First-principles data

At the DFT-r2SCAN level, an interstitial Rb atom in OSG (SiCOH) with two methyl groups per three Si atoms (charge state +1, averaged over cells) (remark: the glass is a bond-switching model) shows a Bader charge of Rb in the initial state of the migration of 0.92 e, a net magnetic moment (spin) before the hop of 0 Bohr magnetons, a shortest interatomic distance to Rb in the initial state of migration of 2.85 Å and a distortion energy of the amorphous matrix in the initial state of migration of 0.31 eV.